Calculated properties

Task: estimate the DFT (PBEsol) result for the (111) cubic Bi₂Mg₆N surface (Fm3̄m) (5.2-Å-thick slab).
Answer: near-Fermi-level density of states (DOS, window half-width ≈ 0.2 eV) 0.519 states/eV per atom

Task: estimate the r²SCAN+rVV10 result for the (110) surface of Ti5Ru4Zn (P4/mmm) (8.6 Å film).
Answer: near-Fermi-level density of states (DOS, window half-width ≈ 0.2 eV) 0.739 states/eV per atom

Q: What does DFT (PBEsol) give for the (110) tetragonal ZnAu₃Y₄ surface (P4/mmm) (10.1-Å-thick slab)?
A: The near-Fermi-level density of states (DOS, window half-width ≈ 0.2 eV) is 0.805 states/eV per atom.

Task: estimate the r2SCAN meta-GGA result for the (110) cubic GaCuPdIr surface (F4̄3m) (6.3-Å-thick slab).
Answer: near-Fermi-level density of states (DOS, window half-width ≈ 0.2 eV) 0.754 states/eV per atom

Q: What does DFT (PBEsol) give for the (010) monoclinic Ca₆O₅F surface (C2/m) (5.1-Å-thick slab)?
A: The near-Fermi-level density of states (DOS, window half-width ≈ 0.2 eV) is 0.205 states/eV per atom.

Task: estimate the HSE06 hybrid DFT result for the (110) tetragonal In₂GeSTe₂ surface (I4mm) (8.9-Å-thick slab) (remark: doubtful: the cell's symmetry or starting geometry may have kept it from a lower structure).
Answer: near-Fermi-level density of states (DOS, window half-width ≈ 0.2 eV) 0.323 states/eV per atom

Q: What does DFT-LDA give for a (100) slab of Ir₂TaScCa (roughly 9 Å in thickness, outermost Ir sites occupied by Rh)?
A: The near-Fermi-level density of states (DOS, window half-width ≈ 0.2 eV) is 0.848 states/eV per atom and the maximum site-projected spin moment is 0.003 μ_B.

Q: What does r2SCAN meta-GGA give for the (001) surface of Pt4In (Imma) (20.8 Å film)?
A: The near-Fermi-level density of states (DOS, window half-width ≈ 0.2 eV) is 0.711 states/eV per atom.

Q: What does GAM give for tetragonal Zn₂Ni₃Ti (P4/mmm)?
A: The near-Fermi-level density of states (DOS, window half-width ≈ 0.2 eV) is 0.717 states/eV per atom.

Q: What does DFT-LDA give for the (110) surface of La3NTeSe (P21/m) (7.6 Å film)?
A: The near-Fermi-level density of states (DOS, window half-width ≈ 0.2 eV) is 0.505 states/eV per atom.

Q: What does HSE06 hybrid DFT give for the (100) orthorhombic WRuO₅ surface (Pmma) (3.8-Å-thick slab) (remark: doubtful)?
A: The near-Fermi-level density of states (DOS, window half-width ≈ 0.2 eV) is 0.329 states/eV per atom.

Q: What does r²SCAN+D3(BJ)+SOC give for the (001) monoclinic Ag₆YMg₅ surface (P2/m) (14.2-Å-thick slab)?
A: The near-Fermi-level density of states (DOS, window half-width ≈ 0.2 eV) is 0.389 states/eV per atom.